Calculated properties

crystal; case; method; remark; result
defect complex of an oxygen vacancy and an added sulfur atom near the a-Al2O3/a-InGaZnO4 heterointerface; distance from interface 2 into the amorphous InGaZnO4: 0.7 Å; DFT-r2SCAN; "one site in one model; one charge is only metastable; the glass itself may hold the carrier; includes a wider rearrangement of the stack; an unsure charge correction; the same calculation in HSE06 missed its lab check"; transition level above valence band of amorphous InGaZnO4 (+4/+3) 2.32 eV
interstitial H near the interface of amorphous HfO2 on amorphous InGaZnO4; 5.4 Å into the amorphous InGaZnO4 from interface 2, bonded to 1 O at charge +1, bonded to 1 O at charge -1; HISS; "one site in one model; a metastable level in HSE06; the glass itself may hold the carrier; the H stays a proton, with its electrons on the stack's own atoms; the same calculation in HSE06 missed its lab check"; transition level above valence band of amorphous InGaZnO4 (0/-1) 3.21 eV
vacant O site with 2 of the surrounding O atoms replaced by 2 N near the SiO2/InGaZnO4 interface (both amorphous, model 2); distance from interface 1 into the amorphous InGaZnO4: 2.3 Å; DFT-HSE06; "one site in one model; a metastable level; the glass itself may hold the carrier; the defect moves or rebonds away from this site; includes a wider rearrangement of the stack; an unsure charge correction; its depth differs with its charge; this method missed its lab check"; transition level above valence band of amorphous InGaZnO4 (+2/+1) 1.69 eV